Calculations on Zn3S2Se [P3m1] (at 6 GPa) with SevenNet-0 (machine-learned potential) (remark: without LO-TO splitting) yield a highest optical phonon frequency at Γ of 314 cm⁻¹.

With AM05, we obtain for ordered Mg0.5Zn0.5 [Pm-3m] a near-Fermi-level density of states (DOS, window half-width ≈ 0.2 eV) of 0.317 states/eV per atom and an average Fermi velocity of 12.85 10⁵ m/s.

Calculations on ordered Mg0.75Zn0.25O [C2/m] (-2.4% (001) biaxial strain) with DFT (PBEsol) yield a V/N of 9.1 Å3/atom.

With rigid-ion Morse (force field), we obtain for ZrTi3O8 [P2/m] (-2% biaxial strain in the (010) plane) a V/N of 10.8 Å3/atom.